Simulation summary

When Pd4Cu3Sb (space group Pmma) is calculated with r2SCAN, the ⟨ε2^inter⟩ (800–2500 nm) is 39.